First-principles data

Formula, Space group, Functional, Remark, ΔH_f [eV per atom]
AlHgNO, Pmma, HSE06 hybrid DFT, -, -1.1
TiAg2Al, Fm-3m, DFT-LDA, doubtful: it includes the strain energy of another functional's geometry, -0.1